DFT results

monoclinic Fe2SSe in P2_1/m, nanosheet, layer count 1
functional: PET-OMat-S (machine-learned potential)
remark: doubtful: it includes the strain energy of another functional's geometry
energy of formation: -0.4 eV per atom